Task: estimate the r2SCAN+rVV10 result for an O atom (bonded to 2 Si and Ti of the surface) of reacted Mo(CO)6 (split into C6MoO5 (on Si and Ti) and O (on Si and Ti)) on bare TiSi₂ (001) substrate (C54 phase) (at a coverage of 0.64/nm²) (remark: the thin slab distorts; the surface is metastable, as it has a lower form; other products may be lower).
Answer: shortest bond length O-Si (to the surface) 1.75 Å, longest bond length O-Si (to the surface) 1.76 Å, bond length O-Ti (to the surface) 2.17 Å and height above the adsorbate-free surface's top heavy atom 0.8 Å